Computed values

1. Al (Fm-3m), Be substituting for Al at the (111) coherent twin boundary, relative to its site in the bulk: r2SCAN (VASP) (remark: not checked against measurements) site energy at 0.0 Å from the fault center (hexagonal stacking) 0.028 eV, E_seg (cubic stacking, 2.3 Å from the fault midplane) 0.018 eV, E_seg (cubic stacking, 4.6 Å from the fault midplane) -0.010 eV, E_seg (cubic stacking, 6.9 Å from the fault midplane) -0.003 eV
2. YOsB₄ (Pbam), r2SCAN structure, axes c < a < b: LAK + Boltzmann transport with a constant mean free path (remark: not checked against measurements) orbital MR (B ⊥ I, Bλ = 100 T nm, three-axis average) 1.8 %, orbital MR (B ⊥ I, Bλ = 1000 T nm, three-axis average) 50 %, ordinary (orbital) longitudinal magnetoresistance averaged over three axes at a field–mean-free-path product of 100 T nm 0.64 %, ordinary (orbital) longitudinal magnetoresistance averaged over three axes at a field–mean-free-path product of 1000 T nm 12 %
3. the reaction Rh(acac)* + O* → Rh(CH3C(O)CHC(CH2)O)* + OH* on Rh(111), acac: acetylacetonate: harmonic transition-state theory on r2SCAN+rVV10//rev-vdW-DF2 (remark: the same calculation in rev-vdW-DF2 missed its lab check on barriers; the barrier may be too low, as DFT didn't follow the whole path; the slab's lower magnetic state isn't used) common logarithm of the rate constant of the forward reaction in s⁻¹ per site, at 200 °C and unit coverages 2.1, common logarithm of the rate constant of the forward reaction in s⁻¹ per site, at 300 °C and unit coverages 3.8, common logarithm of the rate constant of the forward reaction in s⁻¹ per site, at 400 °C and unit coverages 5.0, log10 of the reverse rate constant in s⁻¹ at 300 °C, per site at unit coverages 0.5
4. amorphous In-Zn oxide (In:Zn = 1:3), O atom (bonded to 1 In and 3 Zn; 2.84 Å from the defect) at an O vacancy (charge 0; the missing O was bonded to 1 In and 3 Zn; nearest metals Zn at 1.7 Å, In at 1.9 Å, Zn at 2.1 Å, Zn at 2.4 Å and Zn at 3.2 Å): LAK on r2SCAN geometries (remark: such values missed their lab check; a learned potential made the glass; it may ionize in a larger cell) C_Q(¹⁷O) 2.32 MHz
5. O3≡Si• dangling bond near the SiO₂/Si(001) interface, 3.1 Å into the amorphous SiO2 from interface 1, total charge +1, reaction: Si-H + H on an anion → bare Si + H2: r2SCAN (remark: one path at one site in one model; the H2 is bound to the site; the same calculation in HSE06 missed its lab check) E_a (forward) 1.02 eV, reverse barrier 0.17 eV, reaction energy (negative = exothermic) 0.86 eV
6. hydroxylated (0001) surface of wurtzite ZnO with 5.6 bridging OH groups per nm², N atom (in C6H18N3Sn; bonded to 2 C and Sn) of the adsorbed product of the step O-H* + Sn(NMe2)4 → O-Sn(NMe2)3* + HNMe2, coverage 0.92 per nm²: r2SCAN ΔSCF on r2SCAN+rVV10 geometries (remark: not checked against measurements; the slab has an unscreened polarization field; the product may have lower forms) N 1s binding energy shift with respect to N bound to 2 C and one Sn in gas-phase TDMASn -2.29 eV, initial-state contribution to the N 1s core-level shift relative to N bonded to 2 C and Sn in gas-phase Sn(NMe2)4 -1.44 eV, final-state (screening) part of the N 1s shift (relative to N bonded to 2 C and Sn in gaseous Sn(NMe2)4) -0.85 eV
7. InGaZnO₄ in the amorphous state, O atom (neighbours Zn at 2.05 Å (which has 5 O), In at 2.12 Å (5 O), In at 2.18 Å (5 O), In at 2.27 Å (5 O); 2.72 Å from the defect) at an O vacancy holding one H (charge +1; as H on metal; the missing O was bonded to 3 In and 1 Zn; nearest metals In at 2.1 Å, In at 2.3 Å, In at 2.4 Å, Zn at 2.4 Å and Zn at 3.0 Å): r2SCAN ΔSCF (remark: not checked against measurements; a learned potential made the glass; without the cell's charged background, about 0.2 eV higher per unit of positive charge) O 1s XPS binding energy shift vs. the mean over O atoms in the defect-free film -0.03 eV
8. dissociation of adsorbed CH₃CH₂CH₂CH₃ into adsorbed CH₃CH₂CH₂CH₂ and H on Ru(10-11): harmonic transition-state theory on optB88-vdW//rev-vdW-DF2 (remark: the same calculation in rev-vdW-DF2 missed its lab check on barriers) log10 of the forward rate constant in s⁻¹ at 200 °C 6.8, log10 of the forward rate constant in s⁻¹ at 300 °C 7.8, log10 of the forward rate constant in s⁻¹ at 400 °C 8.4, log10 of the reverse rate constant in s⁻¹ at 300 °C, per site at unit coverages 5.1, log10 of the reactive sticking coefficient at 300 °C -2.4
9. Y (P6₃/mmc), 1/3[2-1-10](0001) slip: RPBE on r2SCAN geometries (remark: not checked against measurements) γ_us (normal and lateral relaxation) 182 mJ/m²
10. reaction Ti(N(CH3)2)2Cl2(g) + 11/3 Al(CH3)3(g) + 9/2 H2(g) → Al3Ti(s) + 2/3 AlCl3(g) + 2 CH3NCH2(g) + 11 CH4(g): optB88-vdW//rev-vdW-DF2 (remark: this method missed its lab check, putting depositions too far uphill) reaction energy (electronic) -4.13 eV, Gibbs free energy change at 200 °C for gaseous reactants and products each at 1 bar -5.26 eV, Gibbs free energy change at 300 °C for gaseous reactants and products each at 1 bar -5.61 eV, Gibbs free energy change at 400 °C for gaseous reactants and products each at 1 bar -5.93 eV
11. polar Pca2₁ ZrO₂ with cation-site Ga and anion-site F fractions of 3.12% and 1.56% respectively, stress-free, one quasi-random Zr31GaO63F cell, single domain, axis 1 the long one and 3 along the polarization as counted from fluorite: PBEsol (remark: not checked against measurements) d33 -2.5 pm/V, d31 -3.3 pm/V, d32 -3.0 pm/V, d15 -4.5 pm/V, d24 10.2 pm/V, clamped-film piezoelectric coefficient d33,f along c -4.42 pm/V
12. Σ = 33 (554) STGB (misorientation axis [1-10]) in bcc molybdenum: RPBE (remark: not checked against measurements) work of separation 3.77 J m⁻²
13. amorphous SiO2 with 4.1 OH per nm², reaction O-H* + Hf(NMe2)4 → O-Hf(NMe2)3* + HNMe2 (Hf(NMe2)4 = tetrakis(dimethylamido)hafnium) at a full inhibitor layer of dichlorodimethylsilane (bound by SiMe2Cl2 + H* → SiC2H6Cl* + HCl; 2.8 per nm²), 1.45 nm² cell: r2SCAN+rVV10 (remark: not checked against measurements; from a constrained structure, not a true saddle; one patch of a glass that a learned potential made; the slab has a lower form) E_TS relative to the separated reactants -0.55 eV, activation energy E_a referenced to the adsorbed state 0.12 eV
14. uncovered (111) face of iridium, Cl atom (in Cl3Hf; bonded to Hf; one of 2 alike) of the adsorbed product of the step HfCl4 → HfCl3* + Cl*, coverage 0.98 per nm²: RPBE ΔSCF on r2SCAN+rVV10 geometries (remark: its lab check passed, but had no case like this; the product may have lower forms) E_B(Cl 2p3/2) (E_F = 0, calibrated to one experimental line) 198.22 eV
15. amorphous phase of In-Ga-Zn-O with 1:1:4 cation stoichiometry, Zn atom (neighbours O at 1.91, 1.93, 2.06, 2.24 and 2.25 Å; nearest metal Ga at 2.87 Å; 2.76 Å from the defect) at interstitial H (charge +1; as a hydroxyl; nearest metals Zn at 2.3 Å, Ga at 2.4 Å, Ga at 2.7 Å, Zn at 2.8 Å and Zn at 3.2 Å): r2SCAN ΔSCF (remark: not checked against measurements; a learned potential made the glass; includes a lasting rearrangement of the glass; without the cell's charged background, about 0.2 eV higher per unit of positive charge) Zn 2p XPS binding energy shift vs. the mean over Zn atoms in the defect-free film 0.06 eV
16. amorphous ternary oxide containing indium and zinc in a mole ratio of 1 to 5, Zn atom (bonded to 3 O; to 4 O without the defect; 2.40 Å from the defect) at interstitial H (charge -1; as a hydroxyl; nearest metals Zn at 2.4 Å, Zn at 2.5 Å, Zn at 2.5 Å, Zn at 2.6 Å and Zn at 2.7 Å): LAK on r2SCAN geometries (remark: such values missed their lab check; a learned potential made the glass; metals trap two of the electrons, and in HSE06 such forms are almost never as stable as charge +1; includes a lasting rearrangement of the glass) QCC C_Q for Zn-67 9.7 MHz
17. hydroxylated (-111)-oriented monoclinic HfO₂ surface with 2.3 × 10¹⁴ terminal and 2.3 × 10¹⁴ bridging OH per cm², band of the antisymmetric C-H stretch of CH3 bonded to N (the lower in wavenumber of 2 such; one mode per cell) at the reacting site after the step O-H* + SiMe2(NMe2)2 → O-SiMe2(NMe2)* + HNMe2, 1.3 nm² cell: rev-vdW-DF2 (remark: the product may have lower forms) mean internuclear distance r of the bonds taking part in the stretch 1.105 Å
18. MnCp2 adsorbed on hydroxylated α-Al2O3(0001), with 15.3 bridging OH per nm², coverage 0.73 per nm², intact: r2SCAN+rVV10 deformation energy of the substrate 0.02 eV, adsorbate deformation energy 0.01 eV, interaction term of the adsorption energy, with adsorbate and surface in their deformed geometries -0.77 eV, nonlocal dispersion contribution to the adsorption energy -0.43 eV
19. InAs, B_{As}: r2SCAN+rVV10 with HSE06 band edges (remark: a further charge may be stable; this method missed its lab check) most positive stable charge 0.00 e
20. C (Fd-3m), Ni on C's site: DD-RSH-CAM (remark: less sure for a partly filled d or f shell; this method missed its lab check) (2+/+) thermodynamic transition level above the valence band edge 0.41 eV, (2+/+) thermodynamic transition level below the conduction band edge 5.15 eV, (+/0) thermodynamic transition level above the valence band edge 1.51 eV, (+/0) thermodynamic transition level below the conduction band edge 4.04 eV, (0/-) thermodynamic transition level above the valence band edge 2.21 eV, (0/-) thermodynamic transition level below the conduction band edge 3.35 eV; vs measured: C (diamond, Fd-3m): defect level above the valence band 3 eV (for Ni, substitutional Ni, 0/- transition (acceptor), photo-EPR)
21. gas-phase reaction B(tBu)Cl2 → BCl2 + tBu: ωB97M-V//PBE0-D3(BJ) (remark: not checked against measurements) bond strength as the dissociation enthalpy at T = 298 K 410.1 kJ mol⁻¹, Gibbs energy change on reaction at 298 K and 1 bar 353 kJ mol⁻¹, Gibbs energy change on reaction at 500 K and 1 bar 313 kJ mol⁻¹, Gibbs energy change on reaction at 700 K and 1 bar 275 kJ mol⁻¹
22. hydroxylated monoclinic ZrO₂ (-111) surface with a bridging OH density of 4.5 nm⁻², reaction O-H* + Ru(EtCp)2 → O-Ru(EtCp)* + EtCpH (Ru(EtCp)2 = bis(ethylcyclopentadienyl)ruthenium) at a full inhibitor layer of (dimethylamino)trimethylsilane (bound by SiMe3(NMe2) + H* → SiC3H9* + C2H7N; 3.0 per nm²), 1.33 nm² cell, gas at 10 Pa: transition-state theory on ωB97M-V//r2SCAN+rVV10 (remark: not checked against measurements; from a constrained structure, not a true saddle; the final products' energy is unknown; with estimated vibrations) log10 of the net turnover frequency in s⁻¹ at 150 °C, neglecting competing reactions -69.4, log10 of the net turnover frequency in s⁻¹ at 250 °C, neglecting competing reactions -56.5, log10 of the net turnover frequency in s⁻¹ at 350 °C, neglecting competing reactions -47.7
23. O_i defect in amorphous In-Ga-Zn oxide, cation ratio In:Ga:Zn = 3:1:1, at a site where it rests at charge 0 as a peroxide ion, with O bonded to Zn at 2.00 Å, In at 2.19 Å, In at 2.21 Å, and O bonded to In at 2.33 Å, In at 2.42 Å, Zn at 2.50 Å, In at 2.55 Å: r2SCAN (remark: a learned potential made the glass; not checked against measurements, and a related check on crystals missed; one site in one model) (0/2-) thermodynamic transition level above the valence band edge 0.59 eV
24. isolated neutral Ga–Tc diatomic system, lowest electronic state found, head-on collision, by centre-of-mass energy: scalar-relativistic r2SCAN (remark: not checked against measurements; r2SCAN's free Tc atom has a configuration that isn't the lowest in CCSD(T)) distance of closest approach at 1 eV 1.825 Å, distance of closest approach at 3 eV 1.736 Å, distance of closest approach at 10 eV 1.566 Å, distance of closest approach at 30 eV 1.347 Å, distance of closest approach at 100 eV 1.077 Å